Calculated properties

r²SCAN predicts that MgCo₂NiB₂ (#180) has a bulk modulus of 219 GPa.

r²SCAN predicts that Mo₃Hg (#223) has a bulk modulus of 234 GPa.

r²SCAN gives EuNiAs (#194) a bulk modulus of 83 GPa.

r²SCAN+rVV10 predicts that CsCuO2 (Cmcm) has a bulk modulus of 38 GPa.

r²SCAN predicts that CoPd₂Te₂ (#72) has a bulk modulus of 109 GPa.

PBE predicts that Pr₃Mg₃CuAg₂ (#189) has a bulk modulus of 51 GPa.

r²SCAN gives Li2Ca4Si2O (I4/mmm) a bulk modulus of 55 GPa.

r²SCAN gives Pd₃Au₄Sn (#99) a bulk modulus of 152 GPa.

r²SCAN predicts that MnGaSi (#129) has a bulk modulus of 181 GPa.

r²SCAN predicts that Ti₃SiC₄ (#71) has a bulk modulus of 255 GPa.

r²SCAN gives Lu₄Al₂O (#139) a bulk modulus of 78 GPa.

r²SCAN+rVV10 predicts that Li₃WO₃F₃ (#11) has a bulk modulus of 63 GPa.

r²SCAN+rVV10 predicts that bismuth orthoborate (#4) has a bulk modulus of 29 GPa.

r²SCAN+rVV10 gives BeB₂O₄ (#45) a bulk modulus of 51 GPa.

r²SCAN gives BaIr₂GeSi (#129) a bulk modulus of 81 GPa.

PBE predicts that Nb₃Ni₈Al₅ (#221) has a bulk modulus of 170 GPa.